Computed values

At the DFT-r2SCAN level, Y2Au6Cd (I4/mmm) shows an energy relative to competing phases of 44 meV atom⁻¹ and a total DOS at the Fermi energy of 0.33 per eV per atom.

At the Boltzmann equation in r2SCAN level, AlMgSiAs3 (C222_1) (temperature: 300) shows an average lattice thermal conductivity at room temperature (r2SCAN) of 27.3 W m-1 K-1, a worst-direction phonon thermal conductivity kph at room temperature (Boltzmann transport, r2SCAN) of 23.45 W m-1 K-1, a κL anisotropy (max/min) at room temperature from the r²SCAN phonon BTE of 1.30, a ⟨Γ/ω⟩ (phonon BTE, r2SCAN, 300 K) of 0.44 % and a relative coherence contribution to the lattice thermal conductivity at room temperature (BTE, r2SCAN) of 0.37 %.

At the Boltzmann equation in PET-MAD, on a structure that the potential relaxed and DFT didn't level, NiLi2O3 (C2/m) (temperature: 300) shows a relative coherence contribution to the lattice thermal conductivity at room temperature (BTE, machine-learned potential) of 4.00 %, a relative contribution of four-phonon processes to the scattering of heat-carrying modes at room temperature, from the Boltzmann transport equation with a machine-learned potential of 11.0 %, a phonon mean free path at 50% cumulative lattice thermal conductivity at room temperature (BTE, machine-learning potential) of 26.4 nm, a κL along a at room temperature (MLIP, BTE) of 15.27 W m-1 K-1, a lattice thermal conductivity along the b axis at room temperature from the Boltzmann transport equation with a machine-learning potential of 13.55 W m-1 K-1 and a c-axis phonon thermal conductivity κph at room temperature (Boltzmann transport equation, MLFF) of 8.20 W m-1 K-1.

According to DFT-r2SCAN, NaScSe2 (R-3m) (carriers: electrons, per-atom: 0.1) has a Tc at 0.1 e/atom electron doping (r2SCAN) of 0.0 K, an anisotropic Tc at a doping of 0.1 electrons per atom (r2SCAN) of 0.0 K, a r2SCAN electron-phonon coupling constant λ at a doping of 0.1 electrons per atom of 0.20 and an ω_log (r2SCAN, electron doping of 0.1 e/atom) of 17.4 meV.

At the DFT-r2SCAN level, LuTaP2 (P63/mmc) shows a B0 of 143 GPa.

At the DFT-r2SCAN level, VB4 (Pnnm) shows a G-modulus of 245 GPa and a modulus of elasticity of 544 GPa.

According to DFT-r2SCAN, YAlN2 (I-42d) has a total magnetic moment per atom of 0.0 μ_B/atom.

At the DFT-r2SCAN level, Sr3GeO5 (P4/ncc) shows a G-modulus of 43 GPa and a modulus of elasticity of 101 GPa.

At the DFT-PBEsol level, NiCo7Fe8 (Pm-3m) shows a ρel-ph (T = 300 K, lowest-resistivity direction) of 2.97 μΩ cm, an average phonon-limited current spin polarization of 97 %, an absolute value of the average spin polarisation of the phonon-limited current of 97 % and a phonon-limited current spin polarization P, maximized over direction of 97 %.

At the r2SCAN+rVV10, from the optical spectrum level, Ga2TaO3 (P-31m) shows a free-carrier plasma frequency ωp of 6.05 eV.

According to DFT-r2SCAN, the (0001) IrZr5Sb3 surface (P6_3/mcm) has an E_surf of 1.4 J m⁻².

According to phonons alone in r2SCAN, at 300 K, Ru2ZrY4N (C2/c) (spin-orbit: if heavy) has a phonon-limited electrical resistivity at room temperature of 113.46 μΩ cm and an electronic mean free path ℓ at room temperature of 3.2 nm.